MgAlSc8Cd2Zn4 (P2/m, No. 10) / MACE-MPA-0 (machine-learned potential) (remark: without LO-TO splitting) / maximum zone-center phonon frequency (no LO-TO splitting): 261 cm-1
Fe5Ni6Si (C2/m, No. 12) / GGA-PBEsol (remark: without LO-TO splitting) / maximum zone-center phonon frequency (no LO-TO splitting): 342 cm-1
Sn2TiS4Se2 (P3m1) / PET-MAD-S 1.6+D3(BJ) (machine-learned potential) (remark: without LO-TO splitting) / maximum zone-center phonon frequency (no LO-TO splitting): 352 cm-1
C26H12F6P2S4 (P-1) / PET-MAD-S 1.6+D3(BJ) (machine-learned potential) (remark: without LO-TO splitting) / maximum zone-center phonon frequency (no LO-TO splitting): 3208 cm-1
C18H8B2N4O4 (P-1, No. 2), pressurized to 1 GPa / rVV10 (remark: without LO-TO splitting) / maximum zone-center phonon frequency (no LO-TO splitting): 3182 cm-1
BeHg3SeTe3 (Amm2, No. 38) / MACE-MPA-0+D3(BJ) (machine-learned potential) (remark: without LO-TO splitting) / maximum zone-center phonon frequency (no LO-TO splitting): 452 cm-1
HfMnRhCo (F-43m, No. 216) / GGA-PBEsol (remark: without LO-TO splitting) / maximum zone-center phonon frequency (no LO-TO splitting): 212 cm-1
In6S2OSe6 (Imm2, No. 44) / SevenNet-0 (machine-learned potential) (remark: without LO-TO splitting) / maximum zone-center phonon frequency (no LO-TO splitting): 622 cm-1
ordered PbS0.25Se0.75 (Cmmm, No. 65) / GGA-PBEsol (remark: without LO-TO splitting) / maximum zone-center phonon frequency (no LO-TO splitting): 177 cm-1
TiIrGa (P6_3/mmc, No. 194) / GGA-PBEsol (remark: without LO-TO splitting) / maximum zone-center phonon frequency (no LO-TO splitting): 321 cm-1
Pt2SSeTe2 (R3m, No. 160) / rVV10 (remark: without LO-TO splitting) / maximum zone-center phonon frequency (no LO-TO splitting): 219 cm-1
YMnSb2 (P4/nmm, No. 129) / PET-OMat-S (machine-learned potential) (remark: without LO-TO splitting) / maximum zone-center phonon frequency (no LO-TO splitting): 181 cm-1